Simulation summary

| crystal | space group | case | method | remark | result |
|---|---|---|---|---|---|
| Y₂IrNi₃Ga₄ | C222, #21 | substitutional Co on the Ni site (CoNi) (4-fold site), 1 in every 9 substituted | MACE-MPA-0 (machine-learned potential) | - | energy of substitution 0.32 eV |
| chalcopyrite AgGaS₂ | - | substitutional Zr on the Ga site (ZrGa), doped with 10% zirconium | DFT-PBEsol | - | total spin moment per cell 0.926 Bohr magnetons; largest local magnetic moment (spin contribution) 0.382 Bohr magnetons |
| CoPdAs₆ | C2/m, #12 | - | hybrid DFT (HSE06) | doubtful | electronic DOS in a window of about ±0.4 eV centered on the Fermi energy 0.295 states/eV per atom |
| Ba4MgIn | P4/mmm | - | PET-MAD-S 1.6 (machine-learned potential) | - | softest optical mode frequency at q = 0 (negative if unstable) 25.40 1/cm |
| NiTiO₃ | R3c, #161 | substitutional Sb on the Ni site (SbNi), 1 in every 8 substituted | r2SCAN+rVV10 | not the ground state | energy of substitution 2.78 eV |
| WMo₃N₂ | P4̄m2, #115 | neutral Mo vacancy defect (VMo) (site 3 of 3), 24-atom host supercell | DFT (r2SCAN) | - | electronic DOS in a window of about ±0.4 eV centered on the Fermi energy 0.528 states/eV per atom |
| Pb₂Sn₂S₃Te | Amm2, #38 | - | hybrid DFT (HSE06) | - | theoretical VBM–CBM gap 0.57 eV |
| (110) RbLiZnO₂ surface | C2/m, #12 | film thickness 12.7 Å | BEEF-vdW | doubtful: it includes the strain energy of another functional's geometry | γ_surf 0.76 J m-2 |
| (010) Zr₂Ta₃Si₄ surface | P2₁/c, #14 | film thickness 10.2 Å | DFT-PBEsol | - | theoretical VBM–CBM gap 0.00 eV |
| Ti₄AlGeC₂ | P6̄m2, #187 | neutral Al vacancy defect (VAl), 32-atom supercell, referenced to the pure elements | r2SCAN+rVV10 | doubtful: it includes the strain energy of another functional's geometry | formation enthalpy 3.26 eV |
| NaBe₄As₃ | P4/mmm, #123 | neutral H at an interstitial site (Hᵢ), 64-atom supercell, referenced to the pure elements | BEEF-vdW | doubtful: it includes the strain energy of another functional's geometry | formation enthalpy 2.44 eV |
| V₃S₄ | P6₃/m, #176 | substitutional Mo on the vanadium site (Mo_V), 1 in every 12 substituted | DFT (r2SCAN) | - | electronic DOS in a window of about ±0.4 eV centered on the Fermi energy 0.452 states/eV per atom |
| Pt₂Ni₂Cu₅Al | C2, #5 | - | DFT (r2SCAN) | - | lattice parameter along the a axis 4.454 Å; unit-cell parameter b 13.07 Å; unit cell dimension c 4.485 Å |
| γ-PdCl₂ | P2₁/c, #14 | isolated sheet, 1-layer | rVV10 | - | avg. NN distance r_NN 2.353 Å; thickness t measured between outermost atomic centres 2.771 Å; lattice parameter along the a axis 3.906 Å; unit-cell parameter b 6.525 Å |
| WMn₂Pt₉ | P4/mmm, #123 | neutral Pt vacancy defect (VPt) (site 1 of 4), 24-atom host supercell | DFT-PBEsol | - | electronic DOS in a window of about ±0.4 eV centered on the Fermi energy 0.741 states/eV per atom; spin polarization near E_F 29.42 %; total spin moment per cell 18.7 Bohr magnetons; largest local magnetic moment (spin contribution) 3.867 Bohr magnetons |
| chalcopyrite CdSnAs₂ | - | - | DFT-PBEsol | - | average volume per atom 27.9 Å³/atom |
| Cd₄MnSe₄Te | I4̄, #82 | substitutional I on the Te site (ITe), 1 in every 4 substituted | HLE16 | doubtful: the moment doesn't fit the electron count, so bands are partly filled on this k-mesh | theoretical widest gap in the density of states around E_F 1.761 eV; theoretical HOMO-LUMO gap 0.000 eV |
| MnFe3CoNi | P4mm | - | MACE-MPA-0 (machine-learned potential) | without LO-TO splitting | ω_max(Γ) 247 1/cm |
| ScTl₂InBr₆ | R3, #146 | neutral Tl vacancy defect (VTl) (site 2 of 2), 30-atom host supercell | DFT (r2SCAN) | - | average outward relaxation of the first-neighbor shell around the defect -0.004 Å; largest host-atom relaxation distance 0.528 Å |
| NpOS | P4/nmm, #129 | neutral Np vacancy defect (VNp), 24-atom host supercell | BEEF-vdW | - | total spin moment per cell 17 Bohr magnetons; largest local magnetic moment (spin contribution) 2.918 Bohr magnetons |
| (101̄0) NiPbF₆ surface | R3̄, #148 | film thickness 6.0 Å | DFT (r2SCAN) | - | largest local magnetic moment (spin contribution) 1.745 Bohr magnetons |
| Sr₆SnGeO₂ | Imm2, #44 | - | B1WC | - | average volume per atom 25.8 Å³/atom |
| (110) MgSnBi₂ surface | I4̄2d, #122 | film thickness 9.5 Å | hybrid DFT (HSE06) | - | CBM depth below vacuum 4.03 eV |
| CaLa₂AgAu₅ | Amm2, #38 | - | DFT-PBEsol | - | ΔE_f -0.66 eV per atom |
| GeSi3C3Sn | Pm | Bi substituting for Sn, 1 in 4 | optPBE-vdW | - | electronic DOS in a window of about ±0.4 eV centered on the Fermi energy 0.082 states/eV per atom |
| Cu₆ZnGa | P6̄m2, #187 | substitutional Pd on the Cu site (PdCu) (site 1 of 2), 1 in every 18 substituted | hybrid DFT (HSE06) | - | energy of substitution -0.99 eV |
| WIr2In | P4/mmm | Pb substituting for In, 1 in 8 | SOGGA | - | electronic DOS in a window of about ±0.4 eV centered on the Fermi energy 0.467 states/eV per atom |
| (112̄0) Nb₄CuGaC₂ surface | P6̄m2, #187 | film thickness 7.8 Å | hybrid DFT (HSE06) | doubtful: it includes the strain energy of another functional's geometry | γ_surf 2.66 J m-2 |
| Ge₈Si₅C₃ | Cm, #8 | neutral C vacancy defect (VC) (site 1 of 3), 48-atom host supercell | r2SCAN+rVV10 | - | electronic DOS in a window of about ±0.4 eV centered on the Fermi energy 0.158 states/eV per atom |
| TaFe4Rh | F-43m | - | mBEEF | - | electronic DOS in a window of about ±0.4 eV centered on the Fermi energy 0.876 states/eV per atom; spin polarization near E_F -27.68 %; largest local magnetic moment (spin contribution) 2.230 Bohr magnetons |
| Hf2ZrS2Se4 | C2/m | sheet, 2 layers | vdW-DF3-opt2 | - | theoretical lowest direct band-gap energy E_dir 0.723 eV |
| La4Cs4SeS3Te4 | R3m | - | MN15 | doubtful: it includes the strain energy of another functional's geometry | LaCsSeTe–LaCsSTe mixing energy (R3m endmembers as reference) 1.209 meV per atom |